First-principles data

1. cubic copper (Cu) in Fm-3m, no. 225, substitutional-interstitial W-O pair (W on the Cu site), 108-site supercell, 3.11 Å apart, sharing 3 host neighbours, O beside 6 Cu: PBEsol on rescaled r2SCAN geometries (remark: not checked against measurements) binding energy E_b (positive values indicate an attractive interaction) -0.183 eV